{"compound": "(110) AuPtScMg surface", "space_group": "F-43m, cubic", "system": "thickness t = 11.5 Å", "method": "HSE06", "electronic DOS in a window of about ±0.2 eV centered on the Fermi energy [states/eV per atom]": 0.502}
{"compound": "(100) InIr2Nb2 surface", "space_group": "P4/mbm, tetragonal", "system": "thickness t = 7.7 Å", "method": "r²SCAN+D3(BJ)+SOC", "electronic DOS in a window of about ±0.2 eV centered on the Fermi energy [states/eV per atom]": 0.797}
{"compound": "(010) RuCa2Si2 surface", "space_group": "C2/m, monoclinic", "system": "thickness t = 4.3 Å", "method": "PBEsol", "electronic DOS in a window of about ±0.2 eV centered on the Fermi energy [states/eV per atom]": 0.737}
{"compound": "Nb6FeAs2", "space_group": "P-62m", "system": "(10-10) surface, 12.2 Å film", "method": "HSE06", "electronic DOS in a window of about ±0.2 eV centered on the Fermi energy [states/eV per atom]": 0.450}
{"compound": "(001) TaZrSi surface", "space_group": "I4/mmm, tetragonal", "system": "thickness t = 21.9 Å", "method": "r²SCAN+SOC", "electronic DOS in a window of about ±0.2 eV centered on the Fermi energy [states/eV per atom]": 0.552}
{"compound": "(101) rutile iridium(IV) oxide surface", "system": "thickness t = 7.7 Å", "method": "HSE06", "electronic DOS in a window of about ±0.2 eV centered on the Fermi energy [states/eV per atom]": 0.302}
{"compound": "(11-20) AuFeSr2O6 surface", "space_group": "R-3, rhombohedral", "system": "thickness t = 8.4 Å", "method": "PBEsol", "remark": "not the ground state", "electronic DOS in a window of about ±0.2 eV centered on the Fermi energy [states/eV per atom]": 0.399, "near-EF spin polarization [%]": 72.51, "maximum spin magnetic moment on a single atom [Bohr magnetons]": 2.237}
{"compound": "(111) Sn2Ti6O surface", "space_group": "Fm-3m, cubic", "system": "thickness t = 19.1 Å", "method": "BEEF-vdW", "electronic DOS in a window of about ±0.2 eV centered on the Fermi energy [states/eV per atom]": 1.316}
{"compound": "SnZn2Ag2", "space_group": "P4/mbm, tetragonal", "method": "HSE12s", "electronic DOS in a window of about ±0.2 eV centered on the Fermi energy [states/eV per atom]": 0.307}
{"compound": "GdB2", "system": "(11-20) film, about 8 Å thick", "method": "HSE06", "electronic DOS in a window of about ±0.2 eV centered on the Fermi energy [states/eV per atom]": 0.270, "near-EF spin polarization [%]": -12.91, "maximum spin magnetic moment on a single atom [Bohr magnetons]": 7.127}
{"compound": "(100) AgZrHf surface", "space_group": "I4mm, tetragonal", "system": "thickness t = 4.8 Å", "method": "PBEsol", "electronic DOS in a window of about ±0.2 eV centered on the Fermi energy [states/eV per atom]": 1.300}
{"compound": "(10-10) InPd2Ce surface", "space_group": "P63/mmc, hexagonal", "system": "thickness t = 4.0 Å", "method": "mBEEF", "electronic DOS in a window of about ±0.2 eV centered on the Fermi energy [states/eV per atom]": 0.944, "near-EF spin polarization [%]": 32.95, "maximum spin magnetic moment on a single atom [Bohr magnetons]": 1.083}
{"compound": "CoZr4", "space_group": "Ibam, orthorhombic", "method": "r2SCAN", "electronic DOS in a window of about ±0.2 eV centered on the Fermi energy [states/eV per atom]": 1.173}
{"compound": "(110) Al5TaTi4 surface", "space_group": "P4/mmm, tetragonal", "system": "thickness t = 7.9 Å", "method": "EV93", "electronic DOS in a window of about ±0.2 eV centered on the Fermi energy [states/eV per atom]": 0.949}
{"compound": "(100) Zn4YCa surface", "space_group": "Immm, orthorhombic", "system": "thickness t = 8.8 Å", "method": "LDA", "electronic DOS in a window of about ±0.2 eV centered on the Fermi energy [states/eV per atom]": 0.881}
{"compound": "Rh5V4", "space_group": "I4/mmm, tetragonal", "method": "r²SCAN+D3(BJ)", "electronic DOS in a window of about ±0.2 eV centered on the Fermi energy [states/eV per atom]": 1.137}
{"compound": "CaRhAsF", "space_group": "P4/nmm", "method": "r2SCAN", "electronic DOS in a window of about ±0.2 eV centered on the Fermi energy [states/eV per atom]": 0.466}
{"compound": "InNiY2", "system": "(110)-oriented film, around 7 Å in thickness, indices relative to the ordered structure's axes", "method": "HSE06", "electronic DOS in a window of about ±0.2 eV centered on the Fermi energy [states/eV per atom]": 0.674}
{"compound": "Ti2HfC3", "space_group": "I4/mmm, tetragonal", "method": "HSEsol", "electronic DOS in a window of about ±0.2 eV centered on the Fermi energy [states/eV per atom]": 0.095}
{"compound": "OsO2Cl2", "space_group": "I4/mmm, tetragonal", "system": "nanosheet, N = 2 layers", "method": "rVV10", "remark": "doubtful", "electronic DOS in a window of about ±0.2 eV centered on the Fermi energy [states/eV per atom]": 0.960}
{"compound": "CrGa2Sb2", "space_group": "Ibam", "system": "(010) surface, 11.7 Å film", "method": "r2SCAN", "electronic DOS in a window of about ±0.2 eV centered on the Fermi energy [states/eV per atom]": 0.200, "maximum spin magnetic moment on a single atom [Bohr magnetons]": 2.413}
{"compound": "La2Ir2Pt2P3", "space_group": "I-4m2", "system": "(100) surface, 6.1 Å film", "method": "PBEsol", "electronic DOS in a window of about ±0.2 eV centered on the Fermi energy [states/eV per atom]": 0.673}
{"compound": "Co2SrSb2", "space_group": "I4/mmm, tetragonal", "method": "r2SCAN", "electronic DOS in a window of about ±0.2 eV centered on the Fermi energy [states/eV per atom]": 0.470, "near-EF spin polarization [%]": -6.73, "maximum spin magnetic moment on a single atom [Bohr magnetons]": 1.029}
{"compound": "GaMn3", "system": "(10-10)-oriented film, thickness ~9 Å, Zn replacing the outermost Ga atoms", "method": "HSE06", "remark": "doubtful: the cells may be in different spin or electronic states, so their differences needn't come from the stated change", "electronic DOS in a window of about ±0.2 eV centered on the Fermi energy [states/eV per atom]": 0.408, "near-EF spin polarization [%]": -20.64}